| formula | space group | method | remark | formation energy [eV/atom] |
|---|---|---|---|---|
| ordered Ru₂Si₀.₅Ge₀.₅ | Pmn2₁ | PET-OMat-S (machine-learned potential) | - | -0.2 |
| ordered PbS₀.₂₅Te₀.₇₅ | R3m | DFT (LDA) | doubtful: it includes the strain energy of another functional's geometry | -0.4 |
| BiHf5N4 | C2/m | PET-OMat-S (machine-learned potential) | - | -1.2 |
| ordered Mg₀.₅Hg₀.₅Te | Pmn2₁ | vdW-DF2 | doubtful: it includes the strain energy of another functional's geometry | -0.4 |